First-principles data

At the r²SCAN level, a neutral Fe vacancy in TiFeSi (P-62m) (27-atom cell) shows an average outward relaxation of the first-neighbor shell around the defect of -0.011 angstrom and a maximum atomic displacement in the host lattice of 0.153 angstrom.

According to r²SCAN, a (010) thin film of Au3In2Sn (thickness ≈ 8 Å, indices referred to the ordered cell) has an electron work function of 4.08 eV.

According to GGA-PBEsol, the (10-10) surface of SrZn2 (P63/mmc) (10.0 Å film) has an electron work function of 2.48 eV.

According to GGA-PBEsol, a (110) film of MoIr (about 10 Å thick ({100} on the underlying cubic axes), with Rh for the outermost Ir) has an average nearest-neighbor distance of 2.643 angstrom, a thickness between the outermost atoms of 7.560 angstrom and a nearest-neighbour distance from a substitution site to the rest of the slab of 2.643 angstrom.

According to AK13, orthorhombic Mg3WN4 (Pmn2_1) has a theoretical largest energy gap near the Fermi level of 4.280 eV and a theoretical E_gap (HOMO-LUMO) of 4.280 eV.

According to GGA-PBEsol, a (001) thin film of Pd2Au4In3 (thickness ≈ 8 Å, indices referred to the ordered cell, Ag substituted for the outermost In) has an average nearest-neighbor distance of 2.703 angstrom, a thickness between the outermost atoms of 6.934 angstrom and a nearest-neighbour distance from a substitution site to the rest of the slab of 2.752 angstrom.

At the HSE06 level, an Au_Al center in L12 trinickel aluminide (substitution level 1/8) (remark: doubtful) shows a total spin moment ms of the cell of 11.51 μ_B.

At the HSE06 level, the monoclinic ScBiO3(010) surface (P2_1/c) (film 11.1 angstroms in thickness) shows a conduction band minimum below the vacuum level of 3.02 eV.

According to PBEsol+SOC, an Au_In center in delafossite silver indium oxide (R-3m) (substitution level 1/7) (remark: doubtful: the moment doesn't fit the electron count, so bands are partly filled on this k-mesh) has a total spin moment ms of the cell of 1.882 μ_B, a highest spin magnetic moment among all atomic sites of 0.734 μ_B and a largest magnitude of the atomic orbital moment μL of 0.279 μ_B.

At the PBEsol+D3 level, trigonal LaH2I (P-3m1) shows a theoretical minimum direct band gap of 2.402 eV.

At the HSE06 level, a P_Bi center in trigonal NiBiTe (P3m1) (substitution level 1/9) shows a density of states N(E) averaged over approximately EF ± 0.4 eV of 0.329 states/eV per atom.

According to LDA, the monoclinic Mn2Fe(001) surface (C2/c) (film 9.8 angstroms in thickness) (remark: doubtful: it includes the strain energy of another functional's geometry) has a surface energy γ of 3.32 J m-2.

At the MACE-MPA-0 (machine-learned potential) level, the tetragonal CaZrIr2Al(100) surface (I-4m2) (film 4.2 angstroms in thickness) shows a surface energy γ of 1.11 J m-2.

According to N12, the (001) surface of Pb5SSe4 (I4/m) (12.1 Å film) has an ionization potential (IP) of 4.22 eV.

At the MACE-MPA-0 (machine-learned potential) level, a neutral Cu_i center in rhombohedral Cd2Zn5S6Te (R3m) (42 atoms per supercell, pure elements as reference) shows a defect formation energy of 1.19 eV.

At the GGA-PBEsol level, hexagonal Y2FeCo3 (P6_3/mmc) shows a heat of formation of -0.15 eV/atom.

According to HSE06, the hexagonal Ti3Co2Au3(10-10) surface (P-62m) (film 11.8 angstroms in thickness) has an electron work function of 4.00 eV.

At the r²SCAN-L level, CrRh2Sn (I4/mmm) shows a density of states N(E) averaged over approximately EF ± 0.4 eV of 0.552 states/eV per atom and a highest spin magnetic moment among all atomic sites of 3.008 μ_B.

According to r²SCAN, tetragonal ZrGa2Al (I-4m2) has a heat of formation of -0.53 eV/atom.

At the r²SCAN level, a neutral V_Be center in orthorhombic BeHg3Se2Te2 (Pmm2) (32-atom supercell) shows an average outward relaxation of the first-neighbor shell around the defect of 0.118 angstrom and a maximum atomic displacement in the host lattice of 0.378 angstrom.

At the r²SCAN+D3(BJ) level, the orthorhombic CaNbO3(001) surface (film 5.5 angstroms in thickness) shows a density of states N(E) averaged over approximately EF ± 0.2 eV of 0.378 states/eV per atom.

According to HISS, monoclinic Ag2HgGeS2Se2 (C2) has a theoretical largest energy gap near the Fermi level of 1.334 eV and a theoretical E_gap (HOMO-LUMO) of 1.334 eV.

According to r²SCAN, the orthorhombic SnSiGe2(010) surface (Imm2) (hydrogen-terminated film, 13.6 Å thick) has a nucleus-to-nucleus film thickness excluding hydrogen atoms of 11.03 angstrom and a d_min (non-H atoms only) of 2.374 angstrom.

According to r²SCAN, Pd substituting for Cu in Zr4CuAs (P4/mcc) (1 in 4) has a density of states N(E) averaged over approximately EF ± 0.4 eV of 0.810 states/eV per atom.